Q: What does r2SCAN+rVV10 give for zinc sulfide (110) (F-43m) with a Pt2Ge(10-10) (P-62m) overlayer?
A: The minimum distance across the interface d_min is 2.31 Å and the interface dipole Δ is -0.152 eV.

Task: estimate the r2SCAN+rVV10 result for P63/mmc Ti2AlN(0001) on P63/mmc BN(0001).
Answer: minimum distance across the interface d_min 2.37 Å and interface dipole Δ 2.04 eV

Task: estimate the r2SCAN+rVV10 result for strontium titanate (110) (Pm-3m) with a tungsten disilicide (110) (I4/mmm) overlayer.
Answer: minimum distance across the interface d_min 1.75 Å and interface dipole Δ 0.288 eV

Q: What does r2SCAN+rVV10 give for copper aluminum oxide (01-12) (R-3m) with a nickel(II) sulfide (11-20) (R3m) overlayer?
A: The minimum distance across the interface d_min is 2.27 Å and the interface dipole Δ is 0.555 eV.

Q: What does r2SCAN+rVV10 give for cadmium bromide (0001) (P63mc) [4H polytype] with a ScNi2(100) (Fd-3m) overlayer?
A: The minimum distance across the interface d_min is 2.45 Å and the interface dipole Δ is 0.298 eV.

Q: What does r2SCAN+rVV10 give for zinc sulfide (100) (F-43m) with a hafnium dihydride (101) (I4/mmm) overlayer?
A: The minimum distance across the interface d_min is 2.26 Å and the interface dipole Δ is -2.80 eV.

Task: estimate the r2SCAN+rVV10 result for calcium sulfide (100) (Fm-3m) with a titanium aluminum carbide 312 (0001) (P63/mmc) overlayer.
Answer: minimum distance across the interface d_min 2.59 Å and interface dipole Δ 2.60 eV

Task: estimate the r2SCAN+rVV10 result for tin dioxide (100) (P42/mnm) with a nickel ditelluride (0001) (P-3m1) overlayer.
Answer: minimum distance across the interface d_min 3.00 Å and interface dipole Δ -1.42 eV

Task: estimate the r2SCAN+rVV10 result for NaMgAs(001) (P4/nmm) with a tantalum monoboride (001) (Cmcm) overlayer.
Answer: minimum distance across the interface d_min 2.39 Å and interface dipole Δ 2.46 eV

Q: What does r2SCAN+rVV10 give for barium hexafluorotitanate (11-20) (R-3m) with a nickel monoaluminide (110) (Pm-3m) overlayer?
A: The minimum distance across the interface d_min is 1.88 Å and the interface dipole Δ is 0.262 eV.

Task: estimate the r2SCAN+rVV10 result for P6/mmm LaZn5(0001) on F-43m SiGe(110).
Answer: minimum distance across the interface d_min 2.33 Å and interface dipole Δ -0.578 eV

Q: What does r2SCAN+rVV10 give for Si3Ge(112) (P-4m2) [diamond structure (110)] with a hafnium carbide (100) (Fm-3m) overlayer?
A: The minimum distance across the interface d_min is 1.88 Å and the interface dipole Δ is -0.343 eV.

Task: estimate the r2SCAN+rVV10 result for indium fluoride (01-12) (R-3c) with a Ru5Si3(010) (Pbam) overlayer, coincidence cell 2.
Answer: minimum distance across the interface d_min 1.71 Å and interface dipole Δ -0.591 eV

Task: estimate the r2SCAN+rVV10 result for zinc sulfide (110) (F-43m) with a MgCu2(100) (Fd-3m) overlayer.
Answer: minimum distance across the interface d_min 2.29 Å and interface dipole Δ -0.896 eV

Q: What does r2SCAN+rVV10 give for silicon(100) (Fd-3m) with a barium zirconate (100) (Pm-3m) overlayer?
A: The minimum distance across the interface d_min is 1.70 Å and the interface dipole Δ is -1.87 eV.

Q: What does r2SCAN+rVV10 give for Pnma Co2Si(101) on Pnma Sr2Sn(001)?
A: The minimum distance across the interface d_min is 2.52 Å and the interface dipole Δ is 2.19 eV.

Task: estimate the r2SCAN+rVV10 result for TaRuSb(100) (F-43m) with a tantalum nitride (100) (Fm-3m) overlayer.
Answer: minimum distance across the interface d_min 2.05 Å and interface dipole Δ -0.892 eV

Q: What does r2SCAN+rVV10 give for P63/mmc Co(0001) on Im-3m V(111)?
A: The minimum distance across the interface d_min is 2.35 Å and the work function of Co minus that of V is 1.27 eV.

Q: What does r2SCAN+rVV10 give for potassium tantalate (110) (Pm-3m) with a palladium monosilicide (111) (Pnma) overlayer?
A: The minimum distance across the interface d_min is 1.67 Å and the interface dipole Δ is 0.906 eV.

Task: estimate the r2SCAN+rVV10 result for P63/mmc Cd(0001) on Fm-3m CdF2(111).
Answer: minimum distance across the interface d_min 2.52 Å and interface dipole Δ -0.656 eV

Task: estimate the r2SCAN+rVV10 result for yttrium tantalate (010) (P2/c) with a ruthenium dioxide (100) (P42/mnm) overlayer.
Answer: minimum distance across the interface d_min 1.92 Å and interface dipole Δ -0.181 eV

Q: What does r2SCAN+rVV10 give for gallium(III) selenide (010) (Cc) with a Hf3AlN(001) (Cmcm) overlayer?
A: The minimum distance across the interface d_min is 2.62 Å and the interface dipole Δ is -0.675 eV.

Task: estimate the r2SCAN+rVV10 result for barium orthostannate (001) (I4/mmm) with a gold(100) (Fm-3m) overlayer.
Answer: minimum distance across the interface d_min 2.65 Å and interface dipole Δ 2.35 eV

Task: estimate the r2SCAN+rVV10 result for magnesium oxide (100) (Fm-3m) with a titanium digermanide (111) (Fddd) overlayer.
Answer: minimum distance across the interface d_min 2.98 Å and interface dipole Δ 0.478 eV